Simulation summary

ScNi2Si2 [I4/mmm] / PBE / atomic volume: 14 Å³ per atom